First-principles data

- hcp Ru (20-21)[1-210] symmetric tilt grain boundary containing Sn, one solute atom per 0.72 nm²: r2SCAN (remark: this method missed its lab check) segregation energy from a substitutional site in bulk Ru (negative if bound) (most stable site) -1.01 eV